| formula | space group | theory | remark | result |
|---|---|---|---|---|
| orthorhombic C2 Co1 Lu1 | #38 | rVV10 | - | ΔE$_f$ -0.30 eV atom⁻¹ |
| spinel zinc iron oxide | #227 | r2SCAN+U | the highest polar mode's | Γ-point TO mode frequency 523 cm^-1 |